According to PBE, Ag2In (Pmm2) (+2.4% (100) biaxial strain) (remark: doubtful) has an energy relative to the unstrained cell of 7.038 meV/atom.
According to WC, AlBNAs (Pmm2) (under 8 GPa) has a density of states within about 0.2 eV of the Fermi level of 0.188 states/eV per atom and a mean Fermi velocity of 8.556 10⁵ m/s.